Simulation summary

LDA predicts that the ordered Ga0.6Al0.4As0.4Sb0.6 (11-20) surface (R3m) (4.3 Å film) has an ionization energy of 5.2 eV.
optB88-vdW gives a freestanding sheet of MoSSe (P-3m1) (1 layer) (remark: doubtful) an ionization energy of 6.2 eV.
HSE predicts that the ThOSe (100) surface (P4/nmm) (4.0 Å film) has an ionization energy of 6.6 eV.
rVV10 predicts that a sheet of SnO (Pmn21) (2 layers) has an ionization energy of 5.3 eV. As measured, SnO (P4/nmm) has an ionisation energy of 4.65 eV (film, p-type, measured in air, photoelectron spectroscopy in air).